Calculated properties

With harmonic transition-state theory on optB88-vdW//rev-vdW-DF2, we obtain for Ru(CH2CHCH2)(ads) → Ru(ads) + CH2CHCH2(ads) on Ru(0001) (remark: the same calculation in rev-vdW-DF2 missed its lab check on barriers) a log10 of the forward rate constant in s⁻¹ at 200 °C of 6.8, a log10 of the forward rate constant in s⁻¹ at 300 °C of 7.6, a log10 of the forward rate constant in s⁻¹ at 400 °C of 8.2 and a common logarithm of the rate constant of the back reaction in s⁻¹ per site, at 300 °C and unit coverages of 8.6.
With harmonic transition-state theory on rev-vdW-DF2, we obtain for C6* (chain) → CCCC* + C2* on Rh(111) (chain-C6: a chain of bare carbon atoms) (remark: this method missed its lab check on barriers) a log10 of the forward rate constant in s⁻¹ at 200 °C of -4.5, a log10 of the forward rate constant in s⁻¹ at 300 °C of -1.6, a log10 of the forward rate constant in s⁻¹ at 400 °C of 0.5 and a common logarithm of the rate constant of the back reaction in s⁻¹ per site, at 300 °C and unit coverages of 1.7.